Crystal & Symmetry & System & observed & Functional & Remark & Result \\
\hline
Mg2SnCdSe4 & C2/m & +1.5% biaxial strain in the (010) plane & - & GGA-PBEsol & - & volume 22.8 Å3/atom \\
monoclinic PtPd$_2$Zn$_6$ & C2/m, monoclinic & -0.75% (001) biaxial strain & - & HISS & - & volume 14.1 Å3/atom \\
orthorhombic TiPdGe & Pnma, orthorhombic & 20 GPa & - & r²SCAN & - & maximum first-shell bond length around germanium 2.711 Å; relative volume change -9.290 % \\
trigonal WCrSi$_3$C$_5$ & P3m1, trigonal & - & - & r²SCAN & - & mass density 5.676 g/cm^3; average nearest-neighbor distance ⟨d$_{NN}$⟩ 1.912 Å; lattice parameter a 3.107 Å; c lattice constant 13.30 Å; avg. NN distance at the Cr site (4 neighbors) 1.958 Å \\
rhombohedral H$_4$SnNI$_3$ & R3, rhombohedral & - & - & LAK & - & m$_e$* 0.66 m₀ \\
orthorhombic NbPd$_3$Pt$_5$ & Imm2, orthorhombic & - & - & r²SCAN & doubtful: the average over energy may be far from the value at the Fermi level itself, and can even change the other way & N(E) within ~0.2 eV of E$_F$ 0.808 states/eV per atom \\
tetragonal HfMn$_2$Ga$_5$ & I4/mmm, tetragonal & non-spin-polarized & - & BEEF-vdW & - & calculated electronic band gap 0.00 eV \\
high-pressure clinoenstatite (MgSiO$_3$) & C2/c, monoclinic & - & MgSiO3 (clinoenstatite): refractive index = 1.654 (at 589 nm, single value for biaxial crystal) & HSE06+BSE & - & reflectance (589 nm) 7.571 %; real part of the complex refractive index at 589 nm 1.759 \\
Mg3Cd2S5 & R3m & - & - & rev-vdW-DF2 & - & volume 20.7 Å3/atom \\
monoclinic ordered GaTe$_{0.25}$S$_{0.75}$ & Pm, monoclinic & P1-type order, 39% pairs of dissimilar atoms & - & rev-vdW-DF2 & - & m$_e$* 0.18 m₀ \\
Mg5PdIn2 & I4/mmm & -0.5% biaxial strain in the (001) plane & - & SCAN & doubtful & N(E) within ~0.2 eV of E$_F$ 0.312 states/eV per atom \\
V2FePt9 & P4/mmm & - & - & HSE12 & doubtful: the cell isn't fully relaxed & N(E) within ~0.4 eV of E$_F$ 0.330 states/eV per atom; degree of spin polarisation around E$_F$ -3.88 %; highest spin magnetic moment among all atomic sites 3.937 μB \\
rhombohedral Fe$_3$RhSi$_4$ & R3, rhombohedral & - & - & HSE12s & doubtful & lowest Γ-point phonon frequency excluding acoustic modes (imaginary reported as negative) 144.2 cm⁻¹ \\
cubic LaNi$_4$Ag & F-43m, cubic & - & - & PBEsol+DMFT & - & largest persistent d-electron local moment in the paramagnet 0.214 μB; largest instantaneous d-shell magnetic moment 1.020 μB; effective mass enhancement 1.878 \\
trigonal FePtF$_6$ & P-31c, trigonal & FM state & - & DFT-LDA & doubtful: it includes the strain energy of another functional's geometry & E$_f$ -1.82 eV/atom \\
CaRh2O6 & P-31m & - & - & SevenNet-0 (machine-learned potential) & - & E$_f$ -1.18 eV/atom \\
monoclinic YSc$_2$GaN$_4$ & Cm, monoclinic & - & - & SOGGA11 & - & m$_e$* 0.33 m₀ \\
orthorhombic MnFePtNi$_5$ & Amm2, orthorhombic & +2% [100] uniaxial strain & - & GGA-PBEsol & - & N(E) within ~0.2 eV of E$_F$ 0.749 states/eV per atom; degree of spin polarisation around E$_F$ -30.07 %; highest spin magnetic moment among all atomic sites 3.290 μB; strain energy E$_s$ 2.467 meV/atom; σ (uniaxial, tension positive) 3.564 GPa \\
Ga2GeTe4 & I-4m2 & - & - & r²SCAN & - & N(E) within ~0.2 eV of E$_F$ 0.560 states/eV per atom \\
orthorhombic NbV$_2$As & Cmcm, orthorhombic & - & - & DFT-LDA & - & N(E) within ~0.2 eV of E$_F$ 0.732 states/eV per atom \\
fcc Ar & Fm-3m, cubic & 3 GPa & - & HSE06+D3 & doubtful & directional harmonic mean hole mass ⟨1/m$_h$*⟩⁻¹ 1.759 m₀ \\
monoclinic CuAgBiF$_8$ & Cm, monoclinic & - & - & v2-sregTM & - & highest spin magnetic moment among all atomic sites 0.758 μB \\
orthorhombic In$_2$Au$_4$SbBi & Fmmm, orthorhombic & - & - & HSE & - & calculated electronic band gap 0.00 eV \\
rhombohedral ordered Sn$_{2.5}$Si$_{0.5}$N$_4$ & R-3m, rhombohedral & using the Sn$_5$GeN$_8$ cell parameters & - & PBE0 & - & calculated direct gap E$_g$,dir 2.063 eV \\